CuReN2 [P63/mmc], share: 15 by HSE06 with 15% exact exchange -> HSE06 band gap with 15% exact exchange 0.99 eV
TlBaBiSnTe5 [No. 36], share: 15 by HSE06 with 15% exact exchange -> HSE06 band gap with 15% exact exchange 0.14 eV
Ni2PtO4 [No. 65], share: 15 by HSE06 with 15% exact exchange -> HSE06 band gap with 15% exact exchange 2.92 eV